Simulation summary

Formula; Symmetry; System; Theory; Remark; Average electron effective mass [m_e]
BaSrNBr; R3m; -1.2% uniaxial strain along [0001]; PBEsol; -; 0.55
alpha-sodium aluminate; R-3m; -; r2SCAN; -; 0.41
ordered Ga₀.₅Al₀.₅P; P3m1; -0.8% uniaxial strain along [0001]; BLYP; -; 0.13
ordered Hf₀.₇₅Zr₀.₂₅O₂; P-4m2; +2% biaxial strain in the (110) plane; PBE; -; 1.08
half-Heusler TiCoSb; F-43m; at 4 GPa; r2SCAN+rVV10; -; 1.94
CsRbLi4Cl6; C2/m; +1% biaxial strain in the (001) plane; LDA; -; 0.42
Ba₂ZrTiO₆ (barium zirconium titanium oxide); P4/mmm; -1% biaxial strain in the (110) plane; r2SCAN; -; 0.66
magnesium zirconate; Cm; -3.6% biaxial strain in the (001) plane, other dimensions held; r2SCAN; doubtful; 1.37
wurtzite Si₀.₅Ge₀.₅; -; +1.5% biaxial strain in the (0001) plane; GFN1-xTB (tight binding); -; 0.27
ordered GeS₀.₂₅Se₀.₇₅; Pm; -; LDA; -; 0.24
ZnN₄H₈Br₂; C2/m; +2% biaxial strain in the (001) plane; LDA; -; 0.57
SnGeBi₄Te₈; -; free-standing 2D crystal, +3% uniaxial strain in its plane, at right angles to a shortest lattice vector, other dimensions held; PBE; -; 0.11